- H3PO4/H3O⁺ pathway for Si–N cleavage of the SiO_xN_y model cluster Si(OSiH3)(NH2)2-NHSiH3 in water, associative reaction path, 1 M etchant as a preformed complex, 3 added explicit waters: ωB97M-V/C-PCM//B3LYP-D4 (remark: this method missed its lab check; the change with temperature is unreliable; probably overstates the barrier, as another protonated group would leave first; ωB97M-V's Si-N barriers are far below those from measured etch rates) log10 of the Eyring rate per bond in s⁻¹ (80 °C, 1 mol/L of preassociated etchant) 5.7, log10 of the Eyring rate per bond in s⁻¹ (160 °C, 1 mol/L of preassociated etchant) 6.9
- breaking of the silicon–silicon bond in SiH3-SiH3 (a molecular model of silicon) by the HF2⁻ ion in water, 2 additional explicit water molecules, 1 M etchant, associative mechanism: LC-ωPBE-D3(BJ)/SMD//B3LYP-D4 (remark: this method missed its lab check; the change with temperature is unreliable) log10 of the Eyring rate per bond in s⁻¹ (80 °C, 1 mol/L of etchant) -5.3
- the aqueous cleavage of the Si-N bond of SiF3-NHBH2 (a cluster model of SiBN) by HF with H3O⁺, 3 further explicit waters, etchant at 1 mol/L, its parts already together, associative path: PBE0-D3(BJ)/SMD//B3LYP-D4 (remark: this method missed its lab check; the change with temperature is unreliable; ωB97M-V's Si-N barriers are far below those from measured etch rates) log10 of the Eyring rate per bond in s⁻¹ (80 °C, 1 mol/L of preassociated etchant) 2.5
- the aqueous cleavage of the Si-O bond of Si(OH)3-OH by OH⁻, 1 further explicit water, etchant at 1 mol/L, associative path: LC-ωPBE-D3(BJ)/SMD//B3LYP-D4 (remark: this method missed its lab check; the change with temperature is unreliable; with so few waters the barrier may be far off) log10 of the Eyring rate per bond in s⁻¹ (80 °C, 1 mol/L of etchant) 5.3
- aqueous cleavage of the Si-H bond of Si-H at a corner of a ten-atom cage cut from silicon and capped with H, as on a (111) face (a cluster model of silicon) by water (helped by NH3), 3 additional explicit water molecules, 1 M etchant, associative mechanism: LC-ωPBE-D3(BJ)/SMD//B3LYP-D4 (remark: this method missed its lab check; the change with temperature is unreliable) log10 of the Eyring rate per bond in s⁻¹ (80 °C, 1 mol/L of etchant) -5.7
- the aqueous cleavage of the Si-Ge bond of Si(OH)2F-GeH3 (a cluster model of SiGe) by OH⁻, 3 further explicit waters, etchant at 1 mol/L, associative path: r2SCAN-D4/SMD//B3LYP-D4 (remark: this method missed its lab check; the change with temperature is unreliable; ωB97M-V's barriers for Ge and SiGe are far above those from measured etch rates) log10 of the Eyring rate per bond in s⁻¹ (80 °C, 1 mol/L of etchant) 5.4
- reaction in water in which HF and H3O⁺ jointly split the Sn–N bond of a SnF3-NHSn(OH)3 cluster mimicking an oxidized tin nitride surface, route starting with metal binding of the new group, in 1 M pre-associated etchant with 3 extra explicit solvent waters: ωB97M-V/C-PCM//B3LYP-D4 (remark: this method missed its lab check; the change with temperature is unreliable; the metal has fewer neighbors than in many solids, so may react far more easily than its film; the metal may hold too few waters; ωB97M-V's barriers on metals are below measured ones; forms with a further bridge, which can be much lower, were left out) log10 of the Eyring rate per bond in s⁻¹ (80 °C, 1 mol/L of preassociated etchant) 2.0
- OH⁻-induced cleavage of the Si-C bond of SiF3-CH2NH2 in water (cluster model of an as-deposited or plasma-treated low-k film), 3 additional explicit water molecules, 1 M etchant, associative mechanism: ωB97M-V/C-PCM//B3LYP-D4 (remark: this method missed its lab check; the change with temperature is unreliable) log10 of the Eyring rate per bond in s⁻¹ (80 °C, 1 mol/L of etchant) -4.2
- reaction of F⁻ with SiH3-SiH3 in water breaking the Si-Si bond (cluster model of Si), 2 additional explicit water molecules, 1 M etchant, associative mechanism: r2SCAN-D4/SMD//B3LYP-D4 (remark: this method missed its lab check; the change with temperature is unreliable; rough, as its top isn't a saddle) log10 of the Eyring rate per bond in s⁻¹ (80 °C, 1 mol/L of etchant) 0.0
- Si-Si scission by OH⁻(aq) (Si model cluster: Si(OH)3-SiH2SiH3), 3 additional explicit water molecules, 1 M etchant, associative mechanism: PBE0-D3(BJ)/SMD//B3LYP-D4 (remark: this method missed its lab check; the change with temperature is unreliable) log10 of the Eyring rate per bond in s⁻¹ (80 °C, 1 mol/L of etchant) 4.5
- wet-chemical oxidation of the Ge-Ge bond in the germanium model cluster Ge(GeH3)2(OH)-GeH3 by aqueous H2O2 containing HF, +3 explicit H2O, [preassociated etchant] = 1 M, stepwise oxidation: r2SCAN-D4/SMD//B3LYP-D4 (remark: this method missed its lab check; the change with temperature is unreliable; ωB97M-V's barriers for Ge and SiGe are far above those from measured etch rates) log10 of the Eyring rate per bond in s⁻¹ (80 °C, 1 mol/L of preassociated etchant) -3.0
- breaking of the Hf-O bond in a cluster model of HfO2, Hf(OH)F2-OHf(OH)3, on reaction with F⁻ in the aqueous phase, 3 extra explicit H2O, [etchant] = 1 M, incoming ligand coordinates to the metal first: PBE0-D3(BJ)/SMD//B3LYP-D4 (remark: this method missed its lab check; the change with temperature is unreliable; the metal has fewer neighbors than in many solids, so may react far more easily than its film; the metal may hold too few waters; ωB97M-V's barriers on metals are below measured ones; forms with a further bridge, which can be much lower, were left out) log10 of the Eyring rate per bond in s⁻¹ (80 °C, 1 mol/L of etchant) 2.9
- the aqueous cleavage of the In-O bond of In(OH)2(H2O)-OIn(OH)2(H2O) (a cluster model of In2O3) by OH⁻, 3 further explicit waters, etchant at 1 mol/L, hydrolysis: ωB97M-V/C-PCM//B3LYP-D4 (remark: this method missed its lab check; the change with temperature is unreliable; the metal has fewer neighbors than in many solids, so may react far more easily than its film; the metal may hold too few waters; ωB97M-V's barriers on metals are below measured ones; forms with a further bridge, which can be much lower, were left out) log10 of the Eyring rate per bond in s⁻¹ (80 °C, 1 mol/L of etchant) 8.5
- H3O⁺-assisted cleavage of the Ge–O bond by HF in water for the Ge(OGeH3)(OH)2-OGeH3 cluster model of GeO2, associative reaction path, 1 M etchant as a preformed complex, 3 added explicit waters: PBE0-D3(BJ)/SMD//B3LYP-D4 (remark: this method missed its lab check; the change with temperature is unreliable) log10 of the Eyring rate per bond in s⁻¹ (80 °C, 1 mol/L of preassociated etchant) 6.3
- Si–O bond cleavage in Si(OSiH3)(OH)F-OSiH3 (a cluster model of SiO2) by aqueous F⁻ in the presence of NH4⁺, associative reaction path, 1 M etchant as a preformed complex, 3 added explicit waters: PBE0-D3(BJ)/SMD//B3LYP-D4 (remark: this method missed its lab check; the change with temperature is unreliable) log10 of the Eyring rate per bond in s⁻¹ (80 °C, 1 mol/L of preassociated etchant) 1.0
- wet-etch reaction in which HF in water breaks the Si-Si bond of silicon modeled as a SiH(SiH3)2-SiH3 cluster, 1 explicit waters beyond the reactants, c(etchant) = 1 mol/L, associative: LC-ωPBE-D3(BJ)/SMD//B3LYP-D4 (remark: this method missed its lab check; the change with temperature is unreliable) log10 of the Eyring rate per bond in s⁻¹ (80 °C, 1 mol/L of etchant) -14.3
- W-N bond-breaking reaction in wet etching of an oxidized tungsten nitride surface (modeled as the cluster WO2(OH)-NHWO2OH) by aqueous H3PO4, 3 extra explicit H2O, [etchant] = 1 M, incoming ligand coordinates to the metal first: LC-ωPBE-D3(BJ)/SMD//B3LYP-D4 (remark: this method missed its lab check; the change with temperature is unreliable; the vibrations don't confirm a saddle; the metal has fewer neighbors than in many solids, so may react far more easily than its film; the metal may hold too few waters; ωB97M-V's barriers on metals are below measured ones; forms with a further bridge, which can be much lower, were left out) log10 of the Eyring rate per bond in s⁻¹ (80 °C, 1 mol/L of etchant) 7.9, log10 of the Eyring rate per bond in s⁻¹ (160 °C, 1 mol/L of etchant) 9.0
- aqueous In–O hydrolysis (cluster: In(OH)2(H2O)-OIn(OH)2(H2O), model for: In2O3, reagent: H2O, assisting species: NH3), hydrolytic pathway, 1 M etchant, 3 added explicit waters: LC-ωPBE-D3(BJ)/SMD//B3LYP-D4 (remark: this method missed its lab check; the change with temperature is unreliable; rough, as its top isn't a saddle; the metal has fewer neighbors than in many solids, so may react far more easily than its film; the metal may hold too few waters; ωB97M-V's barriers on metals are below measured ones; forms with a further bridge, which can be much lower, were left out) log10 of the Eyring rate per bond in s⁻¹ (80 °C, 1 mol/L of etchant) 8.0
- the aqueous cleavage of the Si-O bond of Si(OH)F2-OSiH3 (a cluster model of SiO2) by acid hydrolysis with H3O⁺, no further explicit waters, etchant at 1 mol/L, associative path: LC-ωPBE-D3(BJ)/SMD//B3LYP-D4 (remark: this method missed its lab check; the change with temperature is unreliable; with so few waters the barrier may be far off) log10 of the Eyring rate per bond in s⁻¹ (80 °C, 1 mol/L of etchant) -2.7, log10 of the Eyring rate per bond in s⁻¹ (160 °C, 1 mol/L of etchant) -0.9
- the aqueous cleavage of the Si-N bond of SiF3-NHSi(CH3)3 (a cluster model of SiCN) by HF, 3 further explicit waters, etchant at 1 mol/L, associative path: r2SCAN-D4/SMD//B3LYP-D4 (remark: this method missed its lab check; the change with temperature is unreliable; ωB97M-V's Si-N barriers are far below those from measured etch rates) log10 of the Eyring rate per bond in s⁻¹ (80 °C, 1 mol/L of etchant) 3.6
- neutral aqueous hydrolysis of WO2(OH)–OWO2OH (a cluster mimicking WO3) at the W–O bond, hydrolyzed in pure water, 4 more waters included explicitly: r2SCAN-D4/SMD//B3LYP-D4 (remark: this method missed its lab check; the change with temperature is unreliable; the metal has fewer neighbors than in many solids, so may react far more easily than its film; the metal may hold too few waters; ωB97M-V's barriers on metals are below measured ones; forms with a further bridge, which can be much lower, were left out) log10 of the Eyring rate per bond in s⁻¹ (80 °C, in pure water) 6.0, log10 of the Eyring rate per bond in s⁻¹ (160 °C, in pure water) 7.2
- HF2⁻-induced cleavage of the Si-C bond of SiF3-CH2Cl in water (cluster model of an as-deposited or plasma-treated low-k film), 3 additional explicit water molecules, 1 M etchant, associative mechanism: ωB97M-V/C-PCM//B3LYP-D4 (remark: this method missed its lab check; the change with temperature is unreliable) log10 of the Eyring rate per bond in s⁻¹ (80 °C, 1 mol/L of etchant) 0.1
- aqueous cleavage of the Si-O bond of Si(OSiH3)2(O⁻)-OSiH3 (a cluster model of SiO2 in an alkali) by water (helped by H3PO4), 3 additional explicit water molecules, 1 M etchant, associative mechanism: r2SCAN-D4/SMD//B3LYP-D4 (remark: this method missed its lab check; the change with temperature is unreliable) log10 of the Eyring rate per bond in s⁻¹ (80 °C, 1 mol/L of etchant) 4.6, log10 of the Eyring rate per bond in s⁻¹ (160 °C, 1 mol/L of etchant) 5.9
- Si-H bond of SiH(SiH3)2-H, a model cluster for silicon, oxidized by aqueous H2O2 in the presence of HF, microsolvated by 3 additional waters, 1 M etchant with its components preassociated, oxidation in a single step: LC-ωPBE-D3(BJ)/SMD//B3LYP-D4 (remark: this method missed its lab check; the change with temperature is unreliable) log10 of the Eyring rate per bond in s⁻¹ (80 °C, 1 mol/L of preassociated etchant) -12.9
- wet cleavage of the Si-O bond of Si(CF3)(OH)2-OSiH3 by water, no added acid or base (cluster model of a low-k film or silane monolayer), pure water, 3 explicit water molecules added, via the associative pathway: LC-ωPBE-D3(BJ)/SMD//B3LYP-D4 (remark: this method missed its lab check; the change with temperature is unreliable) log10 of the Eyring rate per bond in s⁻¹ (80 °C, in pure water) 4.7, log10 of the Eyring rate per bond in s⁻¹ (160 °C, in pure water) 4.5